formula & system & theory & vacuum work function [eV] \\
\hline
NbMo$_{2}$Al$_{8}$ & (100) thin film, ~14 Å thick, indexed on the ordered crystal's axes, outermost Al replaced by Co & DFT (PBEsol) & 4.57 \\